1. monoclinic SnCuAg2 (space group Pm), biaxially strained by +2.4% in the (001) plane, cell otherwise fixed: PBEsol density of states within about 0.2 eV of the Fermi level 0.288 states/eV per atom, mean in-plane stress, positive in tension 4.677 GPa
2. trigonal VHf2Se6 (space group P-3m1): vdW-DF (remark: doubtful) density of states within about 0.2 eV of the Fermi level 0.535 states/eV per atom
3. SnSTe (space group R3m): SCAN density of states within about 0.2 eV of the Fermi level 0.577 states/eV per atom, mean Fermi velocity 6.707 10⁵ m/s
4. tetragonal Nb5Se4 (space group I4/m): r2SCAN+rVV10 density of states within about 0.2 eV of the Fermi level 0.512 states/eV per atom
5. trigonal SnCd2Se3 (space group P-3m1): r²SCAN density of states within about 0.2 eV of the Fermi level 0.059 states/eV per atom
6. hexagonal Ti2P4Se (space group P-6m2): LDA density of states within about 0.2 eV of the Fermi level 0.615 states/eV per atom
7. trigonal TaNbS2Se2 (space group P3m1), under biaxial strain of -3% in the (0001) plane: PBE density of states within about 0.2 eV of the Fermi level 0.830 states/eV per atom
8. rhombohedral CuSbS2 (space group R3m): optB88-vdW density of states within about 0.2 eV of the Fermi level 0.554 states/eV per atom, mean Fermi velocity 4.272 10⁵ m/s
9. orthorhombic GeSiCSn (space group Pmm2): r²SCAN density of states within about 0.2 eV of the Fermi level 0.242 states/eV per atom, mean Fermi velocity 8.864 10⁵ m/s
10. monoclinic ZnNi2PdSb4 (space group P2/m), under biaxial strain of -1.5% in the (100) plane: PBE density of states within about 0.2 eV of the Fermi level 0.402 states/eV per atom, energy relative to the unstrained cell 4.725 meV/atom, mean in-plane stress, positive in tension -2.474 GPa
11. EuMg2Bi2 (space group P-3m1), +1.6% biaxial strain in the (0001) plane: r²SCAN density of states within about 0.2 eV of the Fermi level 0.556 states/eV per atom, spin polarisation near the Fermi level 99.44 %, largest spin moment on one atom 6.591 μB
12. TaSe2, two-dimensional structure, -2% in-plane uniaxial strain perpendicular to the shortest lattice vector: PBE density of states within about 0.2 eV of the Fermi level 0.792 states/eV per atom, energy relative to the unstrained cell 3.680 meV/atom, uniaxial stress, positive in tension -1.753 N/m
13. orthorhombic NiPdCoMn (space group Pmm2): PBEsol density of states within about 0.2 eV of the Fermi level 0.862 states/eV per atom, mean Fermi velocity 2.622 10⁵ m/s, spin polarisation near the Fermi level -40.20 %, largest spin moment on one atom 3.323 μB
14. trigonal NbSe2 (space group P-3m1), in the NbS2 lattice: LDA density of states within about 0.2 eV of the Fermi level 0.493 states/eV per atom, mean Fermi velocity 5.772 10⁵ m/s
15. monoclinic FeRbPBr (space group Cc), [001] axis strained uniaxially by +1%: PBE (remark: doubtful) density of states within about 0.2 eV of the Fermi level 0.697 states/eV per atom, energy relative to the unstrained cell 0.606 meV/atom, uniaxial stress, positive in tension 0.668 GPa
16. NaYBi6 (space group P4/mmm), +1.5% uniaxial strain along [001]: PBEsol density of states within about 0.2 eV of the Fermi level 0.483 states/eV per atom, energy relative to the unstrained cell 0.283 meV/atom, uniaxial stress, positive in tension 0.358 GPa